ScZrSi2As2 [P4mm]
functional: r²SCAN
cell length a: 3.609 Å
c: 8.416 Å
density: 5.185 g cm⁻³
avg. NN distance rNN: 2.670 Å
average distance from Si to its 8 nearest neighbors: 2.720 Å

tetragonal VRh3Ga2 [P4/mmm]
functional: mBEEF
average volume per atom: 13.4 Å³ per atom

GeS2 [I-42d], +3% biaxial strain in the (001) plane
functional: HSE
out-of-plane strain ε⊥ for the (001) orientation: -2.940 %

CuAl3As2Se2 [P-4m2]
functional: GGA-PBEsol
E_form: -0.51 eV/atom

NOClF4 [I4cm], at 3 GPa
functional: PET-OMAD-S+D3(BJ) (machine-learned potential)
average volume per atom: 12.7 Å³ per atom

orthorhombic CsRbLi2Hg2Te4 [Cmm2]
functional: GGA-PBEsol
remark: doubtful
electron effective mass m*: 0.41 m_0

orthorhombic Mo2ZrN [Cmmm]
functional: rMS-RPBEl
computed E_gap: 0.00 eV

tetragonal ordered Zr2.5Ti0.5Sn [I4/mmm], +1.5% [001]/[110] shear strain
functional: LDA
DOS within ~0.2 eV of EF: 1.183 states/eV per atom
strain energy: 1.031 meV per atom
shear stress σs: 1.075 GPa

RuSi [Pnma]
functional: r²SCAN
density: 7.986 g cm⁻³
avg. NN distance rNN: 2.436 Å
cell length a: 5.733 Å
lattice constant b: 2.963 Å
c: 6.323 Å
Ru-site bond length averaged over the 10 nearest neighbours: 2.641 Å
experiment: RuSi (cubic): density 8.246 g/cm³

rhombohedral SrPbSSe [R3m]
functional: PET-OMAD-S (machine-learned potential)
E_form: -1.32 eV/atom

tetragonal lutetium tantalate (LuTaO4) [I-4m2]
functional: GGA-PBEsol
remark: doubtful
electron effective mass m*: 0.48 m_0

Al3NPAs [P3m1]
functional: r²SCAN+D4
E_form: -0.63 eV/atom

tetragonal silver tetraiodozincate (Ag2ZnI4) [P-42m]
functional: GFN1-xTB (tight binding)
elastic tensor component C13: 13.08 GPa
elastic tensor component C33: 24.18 GPa
elastic tensor component C44: 10.42 GPa
VRH Poisson's ratio: 0.301
speed of sound (longitudinal, polycrystalline): 2.227 km s⁻¹
polycrystalline shear wave velocity: 1.187 km s⁻¹

InAl2N3 [P-3m1], at 1.5 GPa
functional: HSE06+BSE
589 nm refractive index with excitonic contributions included: 2.502

SiP [P-3m1], +1% biaxial strain in the (0001) plane
functional: rev-vdW-DF2
lowest q = 0 optical phonon frequency ν_opt (minus sign if imaginary): 106.5 cm-1

tetragonal Cd4ZnS4Te [I-4m2]
functional: r²SCAN
electron effective mass m*: 0.14 m_0